First-principles data

Q: What does r²SCAN give for tetragonal BeBaCl4 (I41/a)?
A: The heat of formation is -2.28 eV atom⁻¹.

Task: estimate the r²SCAN result for NaIF4 (I4/mcm).
Answer: heat of formation -1.96 eV atom⁻¹

Q: What does r²SCAN give for rhombohedral Al3KCs2F12 (R-3m)?
A: The heat of formation is -3.67 eV atom⁻¹.

Q: What does r2SCAN+rVV10 give for monoclinic RhCs3ClF5 (C2/m)?
A: The heat of formation is -2.51 eV atom⁻¹.

Q: What does r2SCAN+rVV10 give for monoclinic WTi2S8 (Pm)?
A: The heat of formation is -1.06 eV atom⁻¹.

Task: estimate the r²SCAN result for rhombohedral KZn2O4B (R3).
Answer: heat of formation -1.97 eV atom⁻¹

Task: estimate the r2SCAN+rVV10 result for hexagonal KSb4O6Br (P6/mmm).
Answer: heat of formation -1.46 eV atom⁻¹

Task: estimate the r²SCAN result for monoclinic W2YLiO8 (P2/c).
Answer: heat of formation -2.75 eV atom⁻¹

Q: What does r2SCAN+rVV10 give for monoclinic Cd3CuCsTe4 (Cm)?
A: The heat of formation is -0.56 eV atom⁻¹.

Task: estimate the r2SCAN+D4 result for orthorhombic AuLi3S2 (Ibam).
Answer: heat of formation -1.17 eV atom⁻¹

Task: estimate the r2SCAN+rVV10 result for rhombohedral InLiI2 (R-3m).
Answer: heat of formation -0.89 eV atom⁻¹

Task: estimate the r2SCAN+rVV10 result for rhombohedral Au3K3Sb2 (R-3m).
Answer: heat of formation -0.51 eV atom⁻¹

Q: What does r2SCAN+rVV10 give for monoclinic Cd2Na2TeO6 (C2/m)?
A: The heat of formation is -1.52 eV atom⁻¹.

Task: estimate the r²SCAN result for Ca2Pd2In (C2/c).
Answer: heat of formation -0.77 eV atom⁻¹

Q: What does r2SCAN+rVV10 give for orthorhombic SnInKTe4 (Immm)?
A: The heat of formation is -0.39 eV atom⁻¹.

Task: estimate the r2SCAN+rVV10 result for titanite-type CaGe2O5 (C2/c).
Answer: heat of formation -2.35 eV atom⁻¹

Task: estimate the r²SCAN result for cubic SnCu4Zr (F-43m).
Answer: heat of formation -0.06 eV atom⁻¹

Task: estimate the r²SCAN result for monoclinic Rb3N3Br2 (C2/m).
Answer: heat of formation -1.07 eV atom⁻¹

Task: estimate the r2SCAN+rVV10 result for cubic Rb2TiF6 (Fm-3m).
Answer: heat of formation -3.56 eV atom⁻¹

Task: estimate the r²SCAN result for KBaPt6Ge2 (I4mm).
Answer: heat of formation -0.56 eV atom⁻¹

Q: What does r²SCAN give for tetragonal Ni2YSiP (I4mm)?
A: The heat of formation is -1.02 eV atom⁻¹.

Q: What does r²SCAN give for cubic PbBa2SbO6 (Fm-3m)?
A: The heat of formation is -2.17 eV atom⁻¹.

Q: What does r2SCAN+rVV10 give for chalcopyrite MnGeP2?
A: The heat of formation is -0.26 eV atom⁻¹.

Q: What does r2SCAN+rVV10 give for hexagonal BiAuCa (P63mc)?
A: The heat of formation is -0.76 eV atom⁻¹.